Calculated properties

| Formula | Symmetry | Functional | Formation energy [eV per atom] |
|---|---|---|---|
| rhombohedral Ga<sub>5</sub>Ge<sub>2</sub>Bi | R-3m, no. 166 | r2SCAN | 0.0 |
| orthorhombic CaRuSb<sub>2</sub>Te<sub>6</sub> | Pmn2<sub>1</sub>, no. 31 | r2SCAN | -0.5 |